First-principles data

reactant complex of the gas-phase reaction Hf(CH3O)(MeCp)2(CH3) + Si(O)(OSiH3)2 → Hf(OSi(OSiH3)2(cyclo[C(CH3)CHCHCHCH]))(CH3O)(MeCp)(CH3), singlet; second reactant: a molecular model of a silanone, which is an Si=O; surface modeled: silica
functional: ωB97X-D3(BJ)
Hf-C distance (bond that the reaction breaks): 2.50 Å
Hf-C Mayer bond order (bond that the reaction breaks): 1.73
Hf-O distance (bond that the reaction forms): 4.48 Å
Hf-O Mayer bond order (bond that the reaction forms): 0.00
Si-C distance (bond that the reaction forms): 4.25 Å
Si-C Mayer bond order (bond that the reaction forms): 0.00

gas-phase reaction Hf(CH3O)3Cp + SiH(OSiH3)3 → HfH(CH3O)3 + Si(OSiH3)3(cyclo[CHCHCHCHCH]), second reactant: a molecular model of a hydride; surface modeled: silica
functional: ωB97X-D3(BJ)
Hf-C distance (reacting bond in the first reactant): 2.51 Å
Hf-C Mayer bond order (reacting bond in the first reactant): 1.56
Hirshfeld charge on the Hf in the first reactant: 0.73 e
Si-H distance (reacting bond in the second reactant): 1.47 Å
Si-H Mayer bond order (reacting bond in the second reactant): 0.97
Hirshfeld charge on the Si at the reaction site in the second reactant: 0.56 e